| crystal | space group | system | functional | remark | result |
|---|---|---|---|---|---|
| lithium silver copper oxide (LiAgCu$_{2}$O$_{4}$) | C2/m | temperature: 300 | Boltzmann equation in r2SCAN+U | - | directionally averaged κ$_{L}$ at 300 K (BTE, r2SCAN+U) 10.11 W m⁻¹ K⁻¹; lattice thermal conductivity κ$_{l}$ along the lowest-conductivity direction, calculated with r²SCAN+U at 300 K 2.70 W m⁻¹ K⁻¹; maximum-to-minimum directional phonon thermal conductivity ratio at 300 K from r²SCAN+U 9; average frequency-normalised phonon broadening at 300 K at the r2SCAN+U level 3.9 %; coherence fraction κ$_{C}$/κ$_{L}$ at 300 K (r2SCAN+U, BTE) 3.10 % |
| MgRh2TiO6 | R3 | temperature: 300 | Boltzmann equation in r2SCAN+U | - | directionally averaged κ$_{L}$ at 300 K (BTE, r2SCAN+U) 19.59 W m⁻¹ K⁻¹; minimum over directions of the lattice thermal conductivity κ$_{l}$ at 300 K from Boltzmann transport using r2SCAN with a Hubbard U correction 18.31 W m⁻¹ K⁻¹; ratio of maximum to minimum directional lattice thermal conductivity at 300 K from the Boltzmann transport equation with r2SCAN+U 1.21; mean fractional linewidth ⟨Γ/ω⟩ at T = 300 K from the r2SCAN+U phonon Boltzmann equation 1.00 %; coherence fraction κ$_{C}$/κ$_{L}$ at 300 K (r2SCAN+U, BTE) 1.12 % |
| hexagonal delafossite CuYO$_{2}$ | - | temperature: 300 | Boltzmann equation in r2SCAN+U | - | directionally averaged κ$_{L}$ at 300 K (BTE, r2SCAN+U) 23.13 W m⁻¹ K⁻¹; lattice thermal conductivity κ$_{l}$ along the lowest-conductivity direction, calculated with r²SCAN+U at 300 K 19.9 W m⁻¹ K⁻¹; ratio of maximum to minimum directional lattice thermal conductivity at 300 K from the Boltzmann transport equation with r2SCAN+U 1.49; mean fractional linewidth ⟨Γ/ω⟩ at T = 300 K from the r2SCAN+U phonon Boltzmann equation 1.55 %; coherence fraction κ$_{C}$/κ$_{L}$ at 300 K (r2SCAN+U, BTE) 0.67 % |
| rubidium neptunium oxide (Rb$_{2}$NpO$_{4}$) | I4/mmm | temperature: 300 | Boltzmann equation in r2SCAN+U | without scattering by spins | directionally averaged κ$_{L}$ at 300 K (BTE, r2SCAN+U) 4.20 W m⁻¹ K⁻¹; lattice thermal conductivity κ$_{l}$ along the lowest-conductivity direction, calculated with r²SCAN+U at 300 K 1.85 W m⁻¹ K⁻¹; maximum-to-minimum directional phonon thermal conductivity ratio at 300 K from r²SCAN+U 2.9 |